a-SiO2 surface with an areal OH density of 4.1 × 10¹⁴ cm⁻², reaction O-H* + SiH3Cl → O-SiH3* + HCl (first ligand exchange), 1.45 nm² supercell by r2SCAN+rVV10 (remark: one patch of a glass that a learned potential made) => zero-point correction to the activation barrier (from the adsorbed state) 0.03 eV, zero-point correction to the transition-state energy (relative to the separated reactants) 0.06 eV, zero-point correction to the adsorption energy before reaction 0.03 eV, zero-point correction to the reaction energy (from the separated reactants to the separated products) -0.07 eV